* thermal ALD of Ir on Ir(211) from Ir(cod)Cp, then H2O, doses: 10 Pa for 2 s then 100 Pa for 10 s, with 5 s purges, cod: 1,5-cyclooctadiene: a mean-field microkinetic model on RPBE//rev-vdW-DF2 (worse than guessing on published processes) (remark: this model missed its lab check; every site acts as a step edge in the model; the precursor already loosens a ligand as it lands; the model has no sink for the precursor's carbon, so any that stays limits growth; no sign that the precursor is stable) maximum deposition temperature within the ALD window, scanned from 50 to 400 °C 400 °C
* Ru growth on Ru(0001) by thermal ALD with Ru(hfac)2(CO)<sub>2</sub> and NH<sub>3</sub> pulses, in that order, doses: 10 Pa for 2 s then 100 Pa for 10 s, with 5 s purges, hfac: hexafluoroacetylacetonate: a mean-field microkinetic model on optB88-vdW//rev-vdW-DF2 (worse than guessing on published processes) (remark: this model missed its lab check; the model has no sink for the precursor's carbon, so any that stays limits growth; no sign that the precursor is stable) maximum deposition temperature within the ALD window, scanned from 50 to 400 °C 400 °C